Calculated properties

Compound & System & Method & Remark & Fermi level, counted upwards from the conduction band minimum, at which the ion takes two electrons and parts into a neutral O vacancy and a distant ion (charge +1) [eV] \\
\hline
substitutional fluorine impurity (F_O) in low-density (5.53 g cm⁻³) amorphous InGaZnO4 & oxygen site, nearest neighbors in the defect-free cell: Ga 1.83 Å, Zn 1.98 Å, In 2.16 Å, Zn 2.49 Å & DD-PBE0 & a learned potential made the glass; not checked against measurements; one site in one model & 0.15 \\